First-principles data

DFT-PBEsol run on cubic Li2PtGa (space group F-43m) finished: near-Fermi-level density of states (DOS, window half-width ≈ 0.2 eV) = 0.338 states/eV per atom, average Fermi velocity = 8.668 10⁵ m/s
DFT-r2SCAN run on orthorhombic Mo3ReTe8 (space group Pmm2) finished: near-Fermi-level density of states (DOS, window half-width ≈ 0.4 eV) = 0.218 states/eV per atom